DFT results

DFT (PBEsol) gives an Au(Ni) center in Fe₄NiAl₅ (No. 123) (1 in 4) (remark: doubtful) a net spin magnetic moment per cell of 8.783 Bohr magnetons.
r2SCAN meta-GGA gives the (112̄0) surface plane of ordered Sc₂In₀.₅Ga₀.₅N (No. 187) (8.0 Å film) a work function φ of 2.91 eV.
HSE06 hybrid DFT gives Pt substituting for Ni in Ru2NiCuAl4 (Cm) (1 in 4) a density of states N(E) averaged over approximately EF ± 0.4 eV of 0.225 states/eV per atom.
In experiments on Li2TiF6 (P-31m), a = 4.88, c = 4.55 Å (Li2ZrF6 type, high-pressure phase). r2SCAN meta-GGA predicts that Li₂TiF₆ (lithium hexafluorotitanate) (No. 162) has an a of 4.856 angstrom and a lattice constant c of 4.429 angstrom.
mBEEF gives neutral vanadium on the Ti site (site 2 of 4) in ZrTi₄VN₆ (No. 1) (36-atom cell) a density of states N(E) averaged over approximately EF ± 0.4 eV of 0.408 states/eV per atom.
DFT (PBEsol) predicts that the (11-20) surface of Co3Ag (P-6m2) (3.9 Å film) has an average distance from each atom to its closest neighbor of 2.361 angstrom, a vertical distance between the film's topmost and bottommost nuclei of 3.002 angstrom and a shortest interatomic distance of 2.182 angstrom.
DFT (PBEsol) predicts that a Sr(Mg) center in MgCo₂P₂ (No. 139) (1 in 5) has a density of states N(E) averaged over approximately EF ± 0.4 eV of 0.579 states/eV per atom, a near-EF spin polarization of 5.52 %, a net spin magnetic moment per cell of 3.67 Bohr magnetons and a largest on-site spin moment of 0.376 Bohr magnetons.
r2SCAN meta-GGA predicts that the (112̄0) surface plane of InAl₃BAs₅ (No. 160) (5.9 Å film) has an electron affinity χ of 4.55 eV.
MGGAC predicts that a neutral Cuᵢ center in VPt₂Se₄Te₂ (No. 12) (27-atom cell) has a density of states N(E) averaged over approximately EF ± 0.4 eV of 0.248 states/eV per atom, a near-EF spin polarization of 28.45 %, a net spin magnetic moment per cell of 5.46 Bohr magnetons and a largest on-site spin moment of 1.883 Bohr magnetons.
In the lab, undoped InN (zincblende, F-43m) shows a band gap of 0.61 eV (direct). HSE06 hybrid DFT predicts that an Au(In) center in zinc-blende indium(III) nitride (1 in 27) (remark: doubtful: the moment doesn't fit the electron count, so bands are partly filled on this k-mesh) has a theoretical widest band gap in the vicinity of the Fermi level of 0.389 eV, a theoretical E_LUMO − E_HOMO of 0.000 eV, a net spin magnetic moment per cell of 2.25 Bohr magnetons and a largest on-site spin moment of 0.516 Bohr magnetons.
HISS predicts that a neutral Brᵢ center in SrClBr (No. 129) (24-atom cell) has a theoretical widest band gap in the vicinity of the Fermi level of 5.506 eV, a theoretical E_LUMO − E_HOMO of 0.000 eV, a net spin magnetic moment per cell of 1 Bohr magnetons and a largest on-site spin moment of 0.492 Bohr magnetons.
HSE06 hybrid DFT predicts that a neutral v(Sc) center (site 1 of 2) in Sc₄InBiN₂ (No. 187) (32-atom cell, from the pure elements) (remark: doubtful: it includes the strain energy of another functional's geometry) has an E_form of 2.09 eV.
r2SCAN meta-GGA predicts that a slab cut parallel to the (100) plane of HfVGa (about 9 Å thick (on the ordered crystal's own axes), with Si for the outermost Ga) (remark: doubtful) has a density of states N(E) averaged over approximately EF ± 0.2 eV of 0.739 states/eV per atom, a near-EF spin polarization of 10.22 % and a largest on-site spin moment of 1.631 Bohr magnetons.
PET-OMAD-S (machine-learned potential) predicts that a W(Mo) center in TiTaMoRu (No. 216) (1 in 8) has a substitution energy E_sub of 0.41 eV.
rev-vdW-DF2 predicts that Ac₂GeI₂ (No. 166) has an a of 4.634 angstrom and a lattice constant c of 32.90 angstrom.
HSE06 hybrid DFT gives the (010) surface plane of La₅Ag₄ (No. 12) (8.0 Å film) a work function φ of 2.85 eV.
DFT (PBEsol) gives the (110) surface of Co2AlSi (Fm-3m) (3.9 Å film) a density of states N(E) averaged over approximately EF ± 0.2 eV of 0.873 states/eV per atom and a largest on-site spin moment of 0.000 Bohr magnetons.
DFT (PBEsol) gives P substituting for O (site 2 of 3) in Cd3ZnO4 (Pmn21) (1 in 16) a net spin magnetic moment per cell of 1.074 Bohr magnetons and a largest on-site spin moment of 0.310 Bohr magnetons.
r²SCANh predicts that BaPd₂S₄ (No. 11) has a theoretical widest band gap in the vicinity of the Fermi level of 1.731 eV and a theoretical E_LUMO − E_HOMO of 1.731 eV.
r²SCAN+SOC gives a Mo(Hf) center (next to 6 C) in HfZrCN (No. 156) (1 in 8) (remark: doubtful: it includes the strain energy of another functional's geometry) a substitution energy E_sub of 1.75 eV.
DFT (PBEsol) predicts that the (001) surface plane of TaVB₃ (No. 63) (7.6 Å film) has an E_surf of 3.53 J m-2.
HSE06 hybrid DFT predicts that a Cl(Se) center (site 2 of 10) in a sheet of ordered Hf₀.₆Zr₀.₂Ti₀.₂Se₂ (1 in 20) (remark: doubtful: a missing or small moment may come from starting with too little spin, or none) has a theoretical widest band gap in the vicinity of the Fermi level of 1.101 eV and a theoretical E_LUMO − E_HOMO of 0.000 eV.
DFT (PBEsol) predicts that a Zn(Hg) center (site 1 of 2) in CuHg₂BS₄ (No. 82) (1 in 8) has a substitution energy E_sub of -1.24 eV.
mBEEF predicts that a neutral v(Au) center (10-fold site) in MgAu₅As (No. 123) (28-atom cell) has a density of states N(E) averaged over approximately EF ± 0.4 eV of 0.363 states/eV per atom.
r2SCAN meta-GGA gives a neutral Pdᵢ center in KGdPdO₃ (No. 12) (36-atom cell, from the pure elements) (remark: doubtful: it includes the strain energy of another functional's geometry) an E_form of 2.95 eV.
DFT-LDA gives Ag₅In₂Sn (No. 47) a density of states N(E) averaged over approximately EF ± 0.4 eV of 0.339 states/eV per atom.
HSE06 hybrid DFT predicts that ordered GaP₀.₅Sb₀.₂₅As₀.₂₅ (No. 6) has a formation energy per atom of -0.38 eV/atom.
SevenNet-0 (machine-learned potential) gives a S(Se) center (site 1 of 2) in Nb₂MoSe₂Te₄ (No. 156) (1 in 8) (remark: doubtful: it includes the strain energy of another functional's geometry) a substitution energy E_sub of -0.07 eV.
DFT (PBEsol) predicts that the (110) surface of V2RhPd2 (I4/mmm) (7.6 Å film) has an E_surf of 2.58 J m-2.
DFT (PBEsol) predicts that the (100) surface of W6Mo (Fmmm) (7.9 Å film) has a theoretical energy gap of 0.00 eV.
HISS gives the (100) surface plane of Ta₅Pt (No. 12) (14.4 Å film) a density of states N(E) averaged over approximately EF ± 0.2 eV of 0.611 states/eV per atom.
rVV10 predicts that the (112̄0) surface plane of NaGeBiTe₃ (No. 156) (10.8 Å film) has an electron affinity χ of 4.01 eV.